Calculated properties

r²SCAN run on (10-1)-oriented Ni8GeSi7 surface in P-1, nonmagnetic calculation finished: workfunction = 4.64 eV
r2SCAN+rVV10 run on Cs (cesium) in Im-3m, (321) slab finished: workfunction = 2.01 eV [experimental value: Cs (Im-3m): work function = 1.9 eV (value at 0 K)]
r²SCAN run on calcium rhodium silicide (Ca2Rh3Si) in R-3m, (20-25) slab finished: workfunction = 3.19 eV
r²SCAN run on (11-26)-oriented intermetallic ScNbFeAl3 surface in R-3m finished: workfunction = 4.06 eV
r2SCAN+rVV10 run on aluminum chromium telluride (Al4Cr3Te10) in R3m, (0001) slab finished: workfunction = 3.93 eV
r²SCAN run on (310)-oriented intermetallic FeCoAl2 surface in I4/mmm finished: workfunction = 4.31 eV
r2SCAN+rVV10 run on sodium niobium selenide (Na2NbSe2) in R3m, (0001) slab finished: workfunction = 3.59 eV
r²SCAN run on (1-10)-oriented intermetallic Mn15Co21Zn2 surface in P-1 finished: workfunction = 4.12 eV
r²SCAN run on scandium iron silicide (ScFe3Si2) in P6/mmm, (10-11) slab finished: workfunction = 4.39 eV
r²SCAN run on (001)-oriented intermetallic IrZn2 surface in I4/mmm finished: workfunction = 3.72 eV
r2SCAN+rVV10 run on (100)-oriented intermetallic BaSrIr surface in P2_1/m finished: workfunction = 2.53 eV
r2SCAN+rVV10 run on (110)-oriented GaGeSe4 surface in I-42m finished: workfunction = 5.31 eV
r²SCAN run on Th2Ni2Bi in P4/mbm, (110) surface, no spin finished: workfunction = 3.83 eV
r²SCAN run on Ti4Ag4SiC2 in P63/mmc, (0001) surface finished: workfunction = 4.16 eV
r2SCAN+rVV10 run on CaPdO2 in P4/mmm, (001) surface finished: workfunction = 2.33 eV
r2SCAN+rVV10 run on Hf2AlN MAX phase in P63/mmc, (10-10) surface finished: workfunction = 3.82 eV
r²SCAN run on (12-32)-oriented intermetallic Sc2Fe3Co surface in R-3m finished: workfunction = 3.54 eV
r2SCAN+rVV10 run on LiNb2S4 in C2/m, (103) surface finished: workfunction = 5.27 eV
r²SCAN run on Y4Hf5N10 in C2/m, (001) surface finished: workfunction = 2.81 eV
r2SCAN+D4 run on Zr2N3H2 in R-3m, (0001) surface finished: workfunction = 2.39 eV
r²SCAN run on (211)-oriented intermetallic Co2MoAl surface in Fm-3m finished: workfunction = 4.27 eV
r²SCAN run on (111)-oriented intermetallic TiNi12Zn3 surface in Im-3m finished: workfunction = 4.78 eV
r²SCAN run on Pt4Cu3 in P63/mmc, (0001) surface finished: workfunction = 5.70 eV
r²SCAN run on (10-10)-oriented intermetallic Mg2Ni3Pt surface in P6_3/mmc finished: workfunction = 3.89 eV
r²SCAN run on (103)-oriented intermetallic SrPd4Al surface in P4/mmm finished: workfunction = 3.64 eV
r²SCAN run on yttrium iron silicide (YFe3Si2) in P6/mmm, (11-22) slab finished: workfunction = 3.91 eV
LDA run on YSi2 (yttrium disilicide) in P6/mmm, (10-11) slab finished: workfunction = 4.27 eV [experimental value: YSi2 (phase not stated): work function = 3 eV]
PBEsol run on (101)-oriented intermetallic La2NiBi surface in Pnma, nonmagnetic calculation finished: workfunction = 3.51 eV
r2SCAN+rVV10 run on (01-12)-oriented intermetallic RePt2 surface in P-3m1 finished: workfunction = 5.07 eV
r²SCAN run on (010)-oriented intermetallic CaAu surface in Cmcm finished: workfunction = 2.62 eV
r²SCAN run on (110)-oriented intermetallic Ni2TiIn surface in Fm-3m, nonmagnetic calculation finished: workfunction = 4.40 eV
r2SCAN+rVV10 run on LaO in Cmcm, (010) surface finished: workfunction = 2.65 eV